Relaxed structures from a DFT study of Cr on Si's site at the Si core of the basal 30° Shockley partial in SiC (P63mc)

They can include metastable forms and reference structures, such as a clean host or a free molecule. Learned potentials proposed many of the starting structures, and made any amorphous part.

The defect in the perfect supercell (C448CrSi447, net moment 2 μB), relaxed in r2SCAN:
896
Lattice="18.6574 -20.1532 -1.5388 18.6574 20.1532 1.5388 0 0 12.3107" pbc="T T T"
Si 17.769 -17.634 0
C 17.768 -15.739 0
Si 15.992 -15.115 0
Si 21.323 -15.115 0
C 15.992 -13.227 0
C 21.323 -13.227 0
Si 14.215 -12.596 0
Si 19.546 -12.596 0
Si 24.877 -12.596 0
C 14.215 -10.701 0
C 19.546 -10.701 0
C 24.877 -10.701 0
Si 10.662 -10.078 0
Si 15.992 -10.078 0
Si 21.323 -10.078 0
Si 26.653 -10.078 0
C 10.662 -8.189 0
C 15.992 -8.189 0
C 21.323 -8.189 0
C 26.653 -8.189 0
Si 7.109 -7.559 0
Si 12.439 -7.558 0
Si 17.769 -7.558 0
Si 23.1 -7.558 0
Si 28.43 -7.558 0
C 7.11 -5.664 0
C 12.439 -5.663 0
C 17.769 -5.663 0
C 23.099 -5.663 0
C 28.43 -5.664 0
Si 5.333 -5.04 -0.001
Si 10.663 -5.04 0
Si 15.993 -5.04 0
Si 21.323 -5.04 0
Si 26.653 -5.04 0
Si 31.983 -5.04 0
C 5.341 -3.151 -0.005
C 10.663 -3.151 0
C 15.993 -3.151 0
C 21.323 -3.151 0
C 26.652 -3.151 0
C 31.981 -3.151 0
Si 3.564 -2.516 -0.008
Si 8.887 -2.52 0
Si 14.216 -2.52 0
Si 19.546 -2.52 0
Si 24.876 -2.52 0
Si 30.204 -2.52 0
C 3.559 -0.622 -0.002
C 8.886 -0.625 0
C 14.216 -0.625 0
C 19.546 -0.625 0
C 24.876 -0.625 0
C 30.205 -0.625 0
C 35.533 -0.622 -0.002
Si 5.335 0 -0.001
Si 10.663 -0.001 0
Si 15.993 -0.002 0
Si 21.323 -0.002 0
Si 26.653 -0.001 0
Si 31.982 -0.001 0
Si 18.653 -20.151 1.545
C 18.655 -18.26 1.543
Si 20.434 -17.634 1.539
C 15.103 -15.739 1.539
C 20.434 -15.739 1.539
Si 18.657 -15.115 1.539
C 13.326 -13.227 1.539
C 18.657 -13.227 1.539
C 23.989 -13.226 1.539
Si 16.88 -12.596 1.539
Si 22.211 -12.596 1.539
C 11.55 -10.702 1.539
C 16.881 -10.701 1.539
C 22.211 -10.701 1.539
Si 13.327 -10.078 1.539
Si 18.657 -10.077 1.539
Si 23.988 -10.078 1.539
C 7.997 -8.19 1.539
C 13.327 -8.189 1.539
C 18.657 -8.189 1.539
C 23.988 -8.189 1.539
C 29.318 -8.189 1.539
Si 9.774 -7.558 1.539
Si 15.104 -7.558 1.539
Si 20.434 -7.558 1.539
Si 25.765 -7.558 1.539
C 9.774 -5.664 1.539
C 15.104 -5.663 1.539
C 20.434 -5.663 1.539
C 25.764 -5.663 1.539
C 31.095 -5.663 1.539
Si 7.998 -5.04 1.539
Si 13.328 -5.04 1.539
Si 18.658 -5.04 1.539
Si 23.988 -5.04 1.539
Si 29.318 -5.04 1.539
C 7.999 -3.151 1.539
C 13.328 -3.151 1.539
C 18.658 -3.151 1.539
C 23.988 -3.151 1.539
C 29.317 -3.151 1.539
Si 6.223 -2.519 1.539
Si 11.551 -2.52 1.539
Si 16.881 -2.52 1.539
Si 22.211 -2.52 1.539
Si 27.54 -2.52 1.539
Si 32.867 -2.52 1.539
C 0.889 -0.568 1.539
C 6.221 -0.624 1.539
C 11.551 -0.625 1.539
C 16.881 -0.625 1.539
C 22.211 -0.625 1.539
C 27.541 -0.625 1.539
C 32.87 -0.625 1.539
Si 2.674 0.002 1.539
Si 7.998 -0.001 1.539
Si 13.328 -0.001 1.539
Si 18.658 -0.002 1.539
Si 23.988 -0.001 1.539
Si 29.317 -0.001 1.539
Si 34.647 0 1.539
C 2.67 1.894 1.539
C 7.997 1.888 1.539
C 13.327 1.887 1.539
C 18.658 1.887 1.539
C 23.988 1.887 1.539
C 29.318 1.888 1.539
C 34.648 1.889 1.539
Si 4.446 2.522 1.539
Si 9.774 2.519 1.539
Si 15.104 2.518 1.539
Si 20.434 2.518 1.539
Si 25.765 2.518 1.539
Si 31.095 2.519 1.539
C 4.444 4.416 1.539
C 9.774 4.413 1.539
C 15.104 4.413 1.539
C 20.434 4.413 1.539
C 25.765 4.413 1.539
C 31.095 4.414 1.539
Si 7.997 5.038 1.539
Si 13.327 5.037 1.539
Si 18.657 5.036 1.539
Si 23.988 5.037 1.539
Si 29.318 5.037 1.539
C 7.996 6.926 1.539
C 13.327 6.925 1.539
C 18.657 6.925 1.539
C 23.988 6.925 1.539
C 29.319 6.926 1.539
Si 11.55 7.557 1.539
Si 16.88 7.555 1.539
Si 22.211 7.556 1.539
Si 27.542 7.557 1.539
C 11.55 9.451 1.539
C 16.88 9.45 1.539
C 22.212 9.45 1.539
C 27.542 9.451 1.539
Si 13.326 10.075 1.539
Si 18.657 10.073 1.539
Si 23.989 10.074 1.538
C 13.326 11.964 1.539
C 18.657 11.961 1.538
C 23.989 11.962 1.538
Si 15.103 12.594 1.539
Si 20.435 12.591 1.538
C 15.103 14.489 1.539
C 20.435 14.485 1.538
Si 18.655 15.102 1.536
C 18.627 16.983 1.489
Si 16.868 17.637 1.536
Si 17.767 -17.631 3.08
C 17.768 -15.737 3.079
Si 15.991 -15.115 3.078
Si 21.323 -15.115 3.078
C 15.992 -13.226 3.078
C 21.323 -13.227 3.078
Si 14.215 -12.596 3.078
Si 19.546 -12.596 3.078
Si 24.877 -12.596 3.078
C 14.215 -10.701 3.078
C 19.546 -10.701 3.078
C 24.877 -10.701 3.078
Si 10.662 -10.078 3.078
Si 15.992 -10.077 3.078
Si 21.323 -10.078 3.078
Si 26.653 -10.078 3.078
C 10.662 -8.189 3.078
C 15.992 -8.189 3.078
C 21.323 -8.189 3.078
C 26.653 -8.189 3.078
Si 7.109 -7.559 3.078
Si 12.439 -7.558 3.078
Si 17.769 -7.558 3.078
Si 23.1 -7.558 3.078
Si 28.43 -7.558 3.078
C 7.11 -5.664 3.078
C 12.439 -5.663 3.078
C 17.769 -5.663 3.078
C 23.099 -5.663 3.078
C 28.43 -5.664 3.078
Si 5.333 -5.04 3.078
Si 10.663 -5.04 3.078
Si 15.993 -5.04 3.078
Si 21.323 -5.04 3.078
Si 26.653 -5.04 3.078
Si 31.983 -5.04 3.078
C 5.341 -3.151 3.082
C 10.663 -3.151 3.078
C 15.993 -3.151 3.078
C 21.323 -3.151 3.078
C 26.652 -3.151 3.078
C 31.981 -3.151 3.078
Si 3.564 -2.516 3.085
Si 8.887 -2.52 3.078
Si 14.216 -2.52 3.078
Si 19.546 -2.52 3.078
Si 24.876 -2.52 3.078
Si 30.204 -2.52 3.078
C 3.559 -0.622 3.08
C 8.886 -0.625 3.078
C 14.216 -0.625 3.078
C 19.546 -0.625 3.078
C 24.876 -0.625 3.078
C 30.205 -0.625 3.078
C 35.533 -0.622 3.08
Si 5.335 0 3.079
Si 10.663 -0.001 3.078
Si 15.993 -0.002 3.078
Si 21.323 -0.002 3.078
Si 26.653 -0.001 3.078
Si 31.982 -0.001 3.078
C 5.333 1.889 3.078
C 10.662 1.887 3.078
C 15.993 1.887 3.078
C 21.323 1.887 3.078
C 26.653 1.887 3.078
C 31.983 1.888 3.078
Si 7.109 2.519 3.078
Si 12.439 2.518 3.078
Si 17.769 2.518 3.078
Si 23.099 2.518 3.078
Si 28.43 2.519 3.078
Si 33.76 2.519 3.078
C 7.109 4.414 3.078
C 12.439 4.413 3.078
C 17.769 4.413 3.078
C 23.1 4.413 3.078
C 28.43 4.413 3.078
Si 5.332 5.038 3.078
Si 10.662 5.037 3.078
Si 15.992 5.036 3.078
Si 21.323 5.036 3.078
Si 26.653 5.037 3.078
Si 31.984 5.037 3.078
C 10.662 6.926 3.078
C 15.992 6.925 3.078
C 21.323 6.925 3.078
C 26.653 6.925 3.078
Si 8.885 7.557 3.078
Si 14.215 7.556 3.078
Si 19.546 7.555 3.078
Si 24.877 7.556 3.078
Si 30.207 7.557 3.078
C 19.546 9.45 3.078
C 8.884 9.452 3.078
C 14.215 9.451 3.078
C 24.877 9.451 3.078
Si 10.661 10.075 3.078
Si 15.991 10.074 3.078
Si 21.323 10.073 3.078
Si 26.654 10.075 3.078
C 15.991 11.962 3.078
C 21.324 11.962 3.078
Si 12.438 12.595 3.078
Si 17.767 12.591 3.078
Si 23.102 12.59 3.078
C 17.767 14.485 3.078
C 23.106 14.482 3.078
Si 15.991 15.114 3.078
Si 21.326 15.102 3.078
C 15.986 17.003 3.078
C 21.383 16.983 3.078
Cr 19.546 17.629 3.078
C 18.656 -18.264 4.617
Si 20.434 -17.633 4.617
C 15.103 -15.739 4.617
C 20.434 -15.739 4.617
Si 18.657 -15.114 4.617
C 13.326 -13.227 4.617
C 18.658 -13.226 4.617
C 23.988 -13.227 4.617
Si 16.88 -12.596 4.617
Si 22.211 -12.596 4.616
C 11.55 -10.702 4.617
C 16.881 -10.701 4.617
C 22.211 -10.701 4.617
Si 13.327 -10.078 4.617
Si 18.658 -10.077 4.617
Si 23.988 -10.078 4.617
C 7.997 -8.19 4.617
C 13.327 -8.189 4.617
C 18.658 -8.189 4.617
C 23.988 -8.189 4.617
C 29.318 -8.189 4.617
Si 9.774 -7.558 4.617
Si 15.104 -7.558 4.617
Si 20.434 -7.558 4.617
Si 25.765 -7.558 4.617
C 9.774 -5.664 4.617
C 15.104 -5.663 4.617
C 20.434 -5.663 4.617
C 25.764 -5.663 4.617
C 31.094 -5.664 4.617
Si 7.998 -5.04 4.617
Si 13.328 -5.04 4.617
Si 18.658 -5.04 4.617
Si 23.988 -5.04 4.617
Si 29.318 -5.04 4.617
C 8.001 -3.151 4.618
C 13.328 -3.151 4.617
C 18.658 -3.151 4.617
C 23.987 -3.151 4.616
C 29.317 -3.151 4.617
Si 6.225 -2.519 4.619
Si 11.551 -2.52 4.617
Si 16.881 -2.52 4.617
Si 22.211 -2.52 4.617
Si 27.54 -2.52 4.617
Si 32.866 -2.519 4.619
C 0.888 -0.622 4.621
C 6.222 -0.624 4.618
C 11.551 -0.625 4.617
C 16.881 -0.625 4.617
C 22.211 -0.625 4.617
C 27.541 -0.625 4.617
C 32.869 -0.624 4.618
Si 2.667 0 4.617
Si 7.999 -0.001 4.617
Si 13.328 -0.001 4.617
Si 18.658 -0.002 4.617
Si 23.988 -0.001 4.617
Si 29.317 -0.001 4.617
Si 34.646 0.001 4.618
C 2.666 1.889 4.617
C 7.998 1.888 4.617
C 13.328 1.887 4.617
C 18.658 1.887 4.617
C 23.988 1.887 4.617
C 29.318 1.888 4.617
C 34.648 1.889 4.618
Si 4.443 2.519 4.617
Si 9.774 2.519 4.617
Si 15.104 2.518 4.617
Si 20.434 2.518 4.617
Si 25.765 2.518 4.617
Si 31.095 2.519 4.617
C 4.443 4.414 4.616
C 9.774 4.413 4.617
C 15.104 4.413 4.617
C 20.434 4.413 4.617
C 25.765 4.413 4.617
C 31.095 4.414 4.617
Si 7.997 5.037 4.617
Si 13.327 5.037 4.617
Si 18.657 5.036 4.617
Si 23.988 5.037 4.617
Si 29.318 5.037 4.617
C 7.996 6.926 4.617
C 13.327 6.925 4.617
C 18.657 6.925 4.617
C 23.988 6.925 4.617
C 29.319 6.926 4.617
Si 11.55 7.557 4.617
Si 16.88 7.555 4.617
Si 22.211 7.556 4.617
Si 27.542 7.557 4.617
C 11.55 9.451 4.617
C 16.88 9.45 4.617
C 22.212 9.45 4.617
C 27.542 9.451 4.617
Si 13.326 10.075 4.617
Si 18.657 10.073 4.617
Si 23.989 10.074 4.617
C 13.326 11.964 4.617
C 18.657 11.961 4.617
C 23.989 11.962 4.617
Si 15.103 12.594 4.617
Si 20.435 12.591 4.618
C 15.103 14.489 4.617
C 20.435 14.485 4.618
Si 18.655 15.102 4.619
Si 16.868 17.637 4.62
C 18.627 16.983 4.666
Si 17.768 -17.633 6.155
C 17.768 -15.738 6.155
Si 15.991 -15.115 6.155
Si 21.323 -15.115 6.155
C 15.992 -13.226 6.155
C 21.323 -13.227 6.155
Si 14.215 -12.596 6.155
Si 19.546 -12.595 6.155
Si 24.877 -12.596 6.155
C 14.215 -10.701 6.155
C 19.546 -10.701 6.155
C 24.877 -10.701 6.155
Si 10.662 -10.078 6.155
Si 15.992 -10.078 6.155
Si 21.323 -10.077 6.155
Si 26.653 -10.078 6.155
C 10.662 -8.189 6.155
C 15.992 -8.189 6.155
C 21.323 -8.189 6.155
C 26.653 -8.189 6.155
Si 7.108 -7.558 6.155
Si 12.439 -7.558 6.155
Si 17.769 -7.558 6.155
Si 23.099 -7.558 6.155
Si 28.43 -7.558 6.155
C 7.109 -5.663 6.155
C 12.439 -5.663 6.156
C 17.769 -5.663 6.155
C 23.099 -5.663 6.155
C 28.429 -5.664 6.155
Si 5.332 -5.039 6.155
Si 10.663 -5.04 6.156
Si 15.993 -5.04 6.155
Si 21.323 -5.04 6.155
Si 26.653 -5.04 6.155
Si 31.982 -5.04 6.156
C 5.334 -3.15 6.156
C 10.664 -3.151 6.156
C 15.993 -3.151 6.155
C 21.323 -3.151 6.155
C 26.652 -3.151 6.155
C 31.98 -3.151 6.157
Si 3.557 -2.519 6.157
Si 8.888 -2.52 6.156
Si 14.216 -2.52 6.155
Si 19.546 -2.52 6.155
Si 24.875 -2.52 6.155
Si 30.204 -2.52 6.156
C 3.555 -0.624 6.156
C 8.887 -0.625 6.156
C 14.216 -0.625 6.155
C 19.546 -0.625 6.155
C 24.876 -0.625 6.155
C 30.205 -0.625 6.156
C 35.537 -0.624 6.156
Si -0.001 0.001 6.157
Si 5.332 0 6.156
Si 10.663 -0.001 6.156
Si 15.993 -0.002 6.155
Si 21.323 -0.002 6.155
Si 26.652 -0.001 6.155
Si 31.982 -0.001 6.156
C 5.332 1.888 6.155
C 10.662 1.887 6.156
C 15.993 1.887 6.155
C 21.323 1.887 6.155
C 26.653 1.887 6.155
C 31.983 1.888 6.156
Si 7.109 2.519 6.155
Si 12.439 2.518 6.155
Si 17.769 2.518 6.155
Si 23.099 2.518 6.155
Si 28.429 2.519 6.155
Si 33.759 2.52 6.156
C 7.108 4.414 6.155
C 12.439 4.413 6.155
C 17.769 4.413 6.155
C 23.1 4.413 6.155
C 28.43 4.413 6.155
Si 5.331 5.038 6.155
Si 10.662 5.037 6.155
Si 15.992 5.036 6.155
Si 21.323 5.036 6.155
Si 26.653 5.037 6.155
Si 31.983 5.038 6.156
C 10.662 6.926 6.155
C 15.992 6.925 6.155
C 21.323 6.925 6.155
C 26.653 6.925 6.155
Si 8.885 7.557 6.155
Si 14.215 7.556 6.155
Si 19.546 7.555 6.155
Si 24.877 7.556 6.155
Si 30.207 7.557 6.155
C 19.546 9.45 6.155
C 8.884 9.452 6.155
C 14.215 9.45 6.155
C 24.877 9.451 6.156
Si 10.661 10.075 6.155
Si 15.991 10.073 6.155
Si 21.323 10.074 6.156
Si 26.654 10.075 6.156
C 15.991 11.961 6.156
C 21.323 11.962 6.156
Si 12.438 12.595 6.155
Si 17.767 12.59 6.157
Si 23.1 12.594 6.155
C 17.765 14.482 6.16
C 23.1 14.49 6.155
Si 15.99 15.113 6.156
Si 21.323 15.114 6.155
C 15.982 17.002 6.16
C 21.326 17.003 6.158
Si 19.549 17.637 6.165
C 18.656 -18.264 7.693
Si 20.434 -17.634 7.694
C 15.103 -15.739 7.694
C 20.434 -15.739 7.694
Si 18.657 -15.114 7.694
C 13.326 -13.227 7.694
C 18.658 -13.226 7.694
C 23.988 -13.227 7.694
Si 16.88 -12.596 7.694
Si 22.211 -12.596 7.694
C 11.55 -10.702 7.694
C 16.881 -10.701 7.694
C 22.211 -10.701 7.694
Si 13.327 -10.078 7.694
Si 18.658 -10.077 7.694
Si 23.988 -10.078 7.694
C 7.997 -8.189 7.694
C 13.327 -8.189 7.694
C 18.658 -8.189 7.694
C 23.988 -8.189 7.694
C 29.318 -8.189 7.694
Si 9.774 -7.558 7.694
Si 15.104 -7.558 7.694
Si 20.434 -7.558 7.694
Si 25.765 -7.558 7.694
C 9.774 -5.663 7.694
C 15.104 -5.663 7.694
C 20.434 -5.663 7.694
C 25.764 -5.663 7.694
C 31.094 -5.664 7.694
Si 7.997 -5.039 7.694
Si 13.328 -5.04 7.694
Si 18.658 -5.04 7.694
Si 23.988 -5.04 7.694
Si 29.317 -5.04 7.694
C 7.999 -3.151 7.694
C 13.328 -3.151 7.694
C 18.658 -3.151 7.694
C 23.987 -3.151 7.694
C 29.315 -3.151 7.694
Si 6.222 -2.519 7.694
Si 11.552 -2.52 7.694
Si 16.881 -2.52 7.694
Si 22.211 -2.52 7.694
Si 27.54 -2.52 7.694
Si 32.87 -2.52 7.694
C 0.889 -0.624 7.694
C 6.221 -0.625 7.694
C 11.552 -0.625 7.694
C 16.881 -0.625 7.694
C 22.211 -0.625 7.694
C 27.54 -0.625 7.694
C 32.871 -0.625 7.694
Si 2.666 0 7.694
Si 7.998 -0.001 7.694
Si 13.328 -0.001 7.694
Si 18.658 -0.002 7.694
Si 23.988 -0.001 7.694
Si 29.317 -0.001 7.694
Si 34.648 0 7.694
C 2.666 1.888 7.694
C 7.997 1.888 7.694
C 13.328 1.887 7.694
C 18.658 1.887 7.694
C 23.988 1.887 7.694
C 29.317 1.888 7.694
C 34.648 1.888 7.694
Si 4.443 2.519 7.694
Si 9.774 2.519 7.694
Si 15.104 2.518 7.694
Si 20.434 2.518 7.694
Si 25.764 2.518 7.694
Si 31.094 2.519 7.694
C 4.442 4.414 7.694
C 9.773 4.413 7.694
C 15.104 4.413 7.694
C 20.434 4.413 7.694
C 25.765 4.413 7.694
C 31.095 4.414 7.694
Si 7.997 5.037 7.694
Si 13.327 5.037 7.694
Si 18.657 5.036 7.694
Si 23.988 5.037 7.694
Si 29.318 5.037 7.694
C 7.996 6.926 7.694
C 13.327 6.925 7.694
C 18.657 6.925 7.694
C 23.988 6.925 7.694
C 29.319 6.926 7.694
Si 11.55 7.557 7.694
Si 16.881 7.556 7.694
Si 22.211 7.556 7.694
Si 27.542 7.557 7.694
C 11.55 9.451 7.694
C 16.881 9.45 7.694
C 22.212 9.45 7.694
C 27.542 9.451 7.694
Si 13.326 10.075 7.694
Si 18.658 10.073 7.695
Si 23.988 10.075 7.694
C 13.326 11.963 7.694
C 18.658 11.961 7.695
C 23.989 11.964 7.694
Si 15.103 12.594 7.694
Si 20.434 12.594 7.694
C 15.102 14.489 7.695
C 20.434 14.49 7.694
Si 18.657 15.113 7.695
C 18.657 17.002 7.701
Si 16.879 17.634 7.695
Si 17.767 -17.631 9.231
C 17.768 -15.737 9.232
Si 15.991 -15.115 9.233
Si 21.323 -15.115 9.233
C 15.992 -13.226 9.233
C 21.323 -13.227 9.233
Si 14.215 -12.596 9.233
Si 19.546 -12.596 9.233
Si 24.877 -12.596 9.233
C 14.215 -10.701 9.233
C 19.546 -10.701 9.233
C 24.877 -10.701 9.233
Si 10.662 -10.078 9.233
Si 15.992 -10.078 9.233
Si 21.323 -10.078 9.233
Si 26.653 -10.078 9.233
C 10.662 -8.189 9.233
C 15.992 -8.189 9.233
C 21.323 -8.189 9.233
C 26.653 -8.189 9.233
Si 7.108 -7.558 9.233
Si 12.439 -7.558 9.233
Si 17.769 -7.558 9.233
Si 23.1 -7.558 9.233
Si 28.43 -7.558 9.233
C 7.109 -5.663 9.233
C 12.439 -5.663 9.233
C 17.769 -5.663 9.233
C 23.099 -5.663 9.233
C 28.429 -5.664 9.233
Si 5.332 -5.039 9.233
Si 10.663 -5.04 9.233
Si 15.993 -5.04 9.233
Si 21.323 -5.04 9.233
Si 26.653 -5.04 9.233
Si 31.982 -5.04 9.233
C 5.334 -3.15 9.232
C 10.664 -3.151 9.233
C 15.993 -3.151 9.233
C 21.323 -3.151 9.233
C 26.652 -3.151 9.233
C 31.98 -3.151 9.232
Si 3.557 -2.519 9.231
Si 8.888 -2.52 9.232
Si 14.216 -2.52 9.233
Si 19.546 -2.52 9.233
Si 24.875 -2.52 9.233
Si 30.204 -2.52 9.232
C 3.555 -0.624 9.233
C 8.887 -0.625 9.233
C 14.216 -0.625 9.233
C 19.546 -0.625 9.233
C 24.876 -0.625 9.233
C 30.205 -0.625 9.233
C 35.537 -0.624 9.233
Si -0.001 0.001 9.231
Si 5.332 0 9.233
Si 10.663 -0.001 9.233
Si 15.993 -0.002 9.233
Si 21.323 -0.002 9.233
Si 26.652 -0.001 9.233
Si 31.982 -0.001 9.232
C 5.332 1.888 9.233
C 10.662 1.887 9.233
C 15.993 1.887 9.233
C 21.323 1.887 9.233
C 26.653 1.887 9.233
C 31.983 1.888 9.233
Si 7.109 2.519 9.233
Si 12.439 2.518 9.233
Si 17.769 2.518 9.233
Si 23.099 2.518 9.233
Si 28.429 2.519 9.233
Si 33.759 2.52 9.233
C 7.108 4.414 9.233
C 12.439 4.413 9.233
C 17.769 4.413 9.233
C 23.1 4.413 9.233
C 28.43 4.413 9.233
Si 5.331 5.038 9.233
Si 10.662 5.037 9.233
Si 15.992 5.036 9.233
Si 21.323 5.036 9.233
Si 26.653 5.037 9.233
Si 31.983 5.038 9.233
C 10.662 6.926 9.233
C 15.992 6.925 9.233
C 21.323 6.925 9.233
C 26.653 6.926 9.233
Si 8.885 7.557 9.233
Si 14.215 7.556 9.233
Si 19.546 7.555 9.233
Si 24.877 7.556 9.233
Si 30.207 7.557 9.233
C 19.547 9.45 9.233
C 8.884 9.451 9.233
C 14.215 9.451 9.233
C 24.877 9.451 9.233
Si 10.661 10.075 9.233
Si 15.992 10.074 9.233
Si 21.323 10.074 9.233
Si 26.654 10.075 9.233
C 15.992 11.963 9.233
C 21.323 11.964 9.233
Si 12.437 12.595 9.233
Si 17.769 12.594 9.233
Si 23.1 12.595 9.233
C 17.768 14.489 9.233
C 23.1 14.49 9.233
Si 15.991 15.113 9.233
Si 21.323 15.114 9.233
C 15.99 17.002 9.233
C 21.324 17.003 9.233
Si 19.547 17.635 9.233
Si 18.653 -20.151 10.766
C 18.655 -18.26 10.768
Si 20.434 -17.634 10.772
C 15.103 -15.739 10.772
C 20.434 -15.739 10.772
Si 18.657 -15.115 10.772
C 13.326 -13.227 10.772
C 18.657 -13.227 10.772
C 23.989 -13.226 10.772
Si 16.88 -12.596 10.772
Si 22.211 -12.596 10.772
C 11.55 -10.702 10.772
C 16.881 -10.701 10.772
C 22.211 -10.701 10.772
Si 13.327 -10.078 10.772
Si 18.657 -10.077 10.772
Si 23.988 -10.078 10.772
C 7.997 -8.19 10.772
C 13.327 -8.189 10.772
C 18.657 -8.189 10.772
C 23.988 -8.189 10.772
C 29.318 -8.189 10.772
Si 9.774 -7.558 10.772
Si 15.104 -7.558 10.772
Si 20.434 -7.558 10.772
Si 25.765 -7.558 10.772
C 9.774 -5.664 10.772
C 15.104 -5.663 10.772
C 20.434 -5.663 10.772
C 25.764 -5.663 10.772
C 31.094 -5.664 10.772
Si 7.998 -5.04 10.771
Si 13.328 -5.04 10.772
Si 18.658 -5.04 10.772
Si 23.988 -5.04 10.772
Si 29.318 -5.04 10.772
C 8.001 -3.151 10.77
C 13.328 -3.151 10.772
C 18.658 -3.151 10.772
C 23.987 -3.151 10.772
C 29.317 -3.151 10.772
Si 6.225 -2.519 10.769
Si 11.551 -2.52 10.772
Si 16.881 -2.52 10.772
Si 22.211 -2.52 10.772
Si 27.54 -2.52 10.772
Si 32.866 -2.519 10.77
C 0.888 -0.622 10.768
C 6.222 -0.624 10.771
C 11.551 -0.625 10.772
C 16.881 -0.625 10.772
C 22.211 -0.625 10.772
C 27.541 -0.625 10.772
C 32.869 -0.624 10.771
Si 2.667 0 10.771
Si 7.999 -0.001 10.771
Si 13.328 -0.001 10.772
Si 18.658 -0.002 10.772
Si 23.988 -0.001 10.772
Si 29.317 -0.001 10.772
Si 34.646 0.001 10.77
C 2.666 1.889 10.772
C 7.998 1.888 10.772
C 13.328 1.887 10.772
C 18.658 1.887 10.772
C 23.988 1.887 10.772
C 29.318 1.888 10.772
C 34.648 1.889 10.771
Si 4.443 2.519 10.772
Si 9.774 2.519 10.772
Si 15.104 2.518 10.772
Si 20.434 2.518 10.772
Si 25.765 2.518 10.772
Si 31.095 2.519 10.772
C 4.443 4.414 10.772
C 9.774 4.413 10.772
C 15.104 4.413 10.772
C 20.434 4.413 10.772
C 25.765 4.413 10.772
C 31.095 4.414 10.772
Si 7.997 5.037 10.772
Si 13.327 5.037 10.772
Si 18.657 5.036 10.772
Si 23.988 5.037 10.772
Si 29.318 5.037 10.772
C 7.996 6.926 10.772
C 13.327 6.925 10.772
C 18.657 6.925 10.772
C 23.988 6.925 10.772
C 29.319 6.926 10.772
Si 11.55 7.557 10.772
Si 16.881 7.556 10.772
Si 22.211 7.556 10.772
Si 27.542 7.557 10.772
C 11.55 9.451 10.772
C 16.881 9.45 10.772
C 22.212 9.45 10.772
C 27.542 9.451 10.772
Si 13.326 10.075 10.772
Si 18.658 10.073 10.771
Si 23.988 10.075 10.772
C 13.326 11.963 10.772
C 18.658 11.961 10.771
C 23.989 11.964 10.772
Si 15.103 12.594 10.772
Si 20.434 12.594 10.772
C 15.102 14.489 10.771
C 20.434 14.49 10.772
Si 18.657 15.113 10.771
C 18.657 17.002 10.765
Si 16.879 17.634 10.771
C 5.333 1.889 12.31
C 10.662 1.887 12.311
C 15.993 1.887 12.311
C 21.323 1.887 12.311
C 26.653 1.887 12.311
C 31.983 1.888 12.311
Si 7.109 2.519 12.31
Si 12.439 2.518 12.311
Si 17.769 2.518 12.311
Si 23.099 2.518 12.311
Si 28.43 2.519 12.311
Si 33.76 2.519 12.31
C 7.109 4.414 12.311
C 12.439 4.413 12.311
C 17.769 4.413 12.311
C 23.1 4.413 12.311
C 28.43 4.413 12.311
Si 5.332 5.038 12.31
Si 10.662 5.037 12.311
Si 15.992 5.036 12.311
Si 21.323 5.036 12.311
Si 26.653 5.037 12.311
Si 31.984 5.037 12.311
C 10.662 6.926 12.311
C 15.992 6.925 12.311
C 21.323 6.925 12.311
C 26.654 6.925 12.311
Si 8.885 7.557 12.311
Si 14.215 7.556 12.311
Si 19.546 7.555 12.311
Si 24.877 7.556 12.31
Si 30.207 7.557 12.311
C 19.546 9.45 12.311
C 8.884 9.452 12.311
C 14.215 9.45 12.311
C 24.877 9.451 12.31
Si 10.661 10.075 12.311
Si 15.991 10.073 12.311
Si 21.323 10.074 12.31
Si 26.654 10.075 12.311
C 15.991 11.961 12.311
C 21.323 11.962 12.31
Si 12.438 12.595 12.311
Si 17.767 12.59 12.309
Si 23.1 12.594 12.311
C 17.765 14.482 12.306
C 23.1 14.49 12.311
Si 15.99 15.113 12.31
Si 21.323 15.114 12.311
C 15.982 17.002 12.306
C 21.326 17.003 12.308
Si 19.549 17.637 12.301
